Calculated properties

According to rev-vdW-DF2//r2SCAN+rVV10, the reaction O-H* + HfCpCl3 → O-HfCl3* + CpH (HfCpCl3 = trichloro(cyclopentadienyl)hafnium) on hydroxylated monoclinic ZrO₂(-111) facet bearing 4.5 bridging OH groups per square nanometer (A = 1.33 nm² per cell) (remark: r2SCAN+rVV10 missed its lab check on barriers; a higher saddle may lie on the way) has an ETS relative to the separated reactants of -1.48 eV.